compound, space group, case, functional, calculated minimum direct band gap [eV]
LiH2OCl, Cmcm, +1.5% biaxial strain parallel to (100), PBE+D3, 5.323